We ran r2SCAN on Ca₅Pt₂Ga [I4/mcm] and found that its Ca 3d contribution to N(E_F) in states per eV per Ca atom is 0.17, its Pt 5d contribution to N(E_F) in states per eV per Pt atom is 0.042, its Ga 4s contribution to N(E_F) in states per eV per Ga atom is 0.026 and its Ga 4p contribution to N(E_F) in states per eV per Ga atom is 0.40.
When Gd₂AlGe₂ [C2/c] is calculated with r2SCAN, the Gd 5d contribution to N(E_F) in states per eV per Gd atom is 0.29, the Gd 4f contribution to N(E_F) in states per eV per Gd atom is 0.026, the Al 3p contribution to N(E_F) in states per eV per Al atom is 0.11, the Ge 4s contribution to N(E_F) in states per eV per Ge atom is 0.020 and the Ge 4p contribution to N(E_F) in states per eV per Ge atom is 0.13.